* Zn2Sn2P3Sb (C2): r²SCAN unit-cell edge length a 13.00 Å, b-axis length 5.811 Å, c-axis length 5.819 Å, crystal density 4.921 g/cm^3, mean nearest-neighbour distance 2.449 Å, lattice angle β of the conventional cell 116.5 °
* Li3AcBi2 (P-3m1): GGA-PBEsol unit-cell edge length a 4.749 Å, c-axis length 7.689 Å, crystal density 7.362 g/cm^3, mean nearest-neighbour distance 2.952 Å